First-principles data

Within DFT (r2SCAN), LaRh2Bi2 (P4/nmm) is found to have a minimum Rh–Bi interatomic distance of 2.63 angstrom and a minimum La–Rh interatomic distance of 3.48 angstrom.
Sc2Ru12Si7 (P-6) was studied in DFT (r2SCAN), where its minimum Ru–Si interatomic distance equals 2.29 angstrom and its minimum Sc–Si interatomic distance equals 2.96 angstrom.
Al3Ru4Ti (I4/mmm, #139) was studied in DFT (r2SCAN), where its minimum Ru–Al interatomic distance equals 2.58 angstrom and its minimum Ti–Ru interatomic distance equals 2.62 angstrom.
Mo3KTe3 (P6_3/m, #176) was studied in r2SCAN+rVV10, where its shortest Mo–Mo distance equals 2.64 angstrom, its minimum Mo–Te interatomic distance equals 2.82 angstrom and its minimum K–Te interatomic distance equals 3.59 angstrom.
CdInO5As (C2/c, #15) was studied in DFT (r2SCAN), where its minimum As–O interatomic distance equals 1.69 angstrom, its minimum In–O interatomic distance equals 2.02 angstrom and its minimum Cd–O interatomic distance equals 2.09 angstrom.
Within DFT (r2SCAN), ZrCu (Pnma) is found to have a shortest Cu–Cu distance of 2.58 angstrom and a minimum Zr–Cu interatomic distance of 2.71 angstrom.
Within DFT (r2SCAN), Ga2Zn15La2 (R-3m, #166) is found to have a shortest Ga–Ga distance of 2.56 angstrom, a shortest Zn–Zn distance of 2.57 angstrom and a minimum La–Ga interatomic distance of 3.10 angstrom.
Within DFT (r2SCAN), BaAg4Si2 (Cmmm) is found to have a shortest Si–Si distance of 2.44 angstrom, a minimum Ag–Si interatomic distance of 2.63 angstrom and a minimum Ba–Ag interatomic distance of 3.39 angstrom.
PaCaRb2Te4 (P2/m, #10) was studied in r2SCAN+rVV10, where its minimum Pa–Te interatomic distance equals 3.07 angstrom, its minimum Ca–Te interatomic distance equals 3.19 angstrom and its minimum Rb–Te interatomic distance equals 3.58 angstrom.
Ca3NiZn2 (Pnma) was studied in DFT (r2SCAN), where its minimum Ni–Zn interatomic distance equals 2.43 angstrom and its minimum Ca–Ni interatomic distance equals 2.96 angstrom.
Within DFT (r2SCAN), AlAc2N3 (Cmce, #64) is found to have a minimum Al–N interatomic distance of 1.85 angstrom and a minimum Ac–N interatomic distance of 2.56 angstrom.
Within r2SCAN+rVV10, Ga2BiSb (P-4m2) is found to have a minimum Ga–Sb interatomic distance of 2.66 angstrom and a minimum Ga–Bi interatomic distance of 2.72 angstrom.
Within DFT (r2SCAN), NiMnP (Pnma, #62) is found to have a minimum Ni–P interatomic distance of 2.23 angstrom and a minimum Mn–P interatomic distance of 2.46 angstrom.
Within r2SCAN+rVV10, Ca5Sn2Bi2 (Cmce) is found to have a shortest Sn–Sn distance of 2.83 angstrom and a minimum Ca–Bi interatomic distance of 3.23 angstrom.
Within r2SCAN+rVV10, Pr2CeRb3Se6 (C2/m, #12) is found to have a minimum Ce–Se interatomic distance of 3.00 angstrom, a minimum Pr–Se interatomic distance of 3.00 angstrom and a minimum Rb–Se interatomic distance of 3.44 angstrom.
Within r2SCAN+U, PuCeLi2F8 (I-4, #82) is found to have a minimum Li–F interatomic distance of 1.89 angstrom, a minimum Pu–F interatomic distance of 2.37 angstrom and a minimum Ce–F interatomic distance of 2.38 angstrom.